slab model of the tetragonal Hf₀.₅Zr₀.₅O₂ (001) surface (P42/nmc, free-standing, 6 cation layers), orientation referred to a 3.6 Å × 3.6 Å × 5.2 Å cell, cation planes alternately Hf and Zr, 1 surface O per 26 Å² on each face replaced with 2 F apiece; HSE06 on r2SCAN+rVV10 geometries (remark: not checked against measurements; the film left that phase as it relaxed, and what it became depends on the search; the bare film is only metastable); reaction energy relative to the bare film per O replaced by 2 F, consuming HF and releasing H₂O (negative if favorable): -2.785 eV
unsupported 6-cation-layer (100) slab cleaved from ferroelectric o-ZrO₂ (Pca21), polar c axis, coverage of 2 HCl per 26 Å² on each face; LDA on r2SCAN+rVV10 geometries (remark: not checked against measurements; the bare film is only metastable); ΔE per adsorbed HCl with respect to the clean film (negative when adsorption is favored): -1.732 eV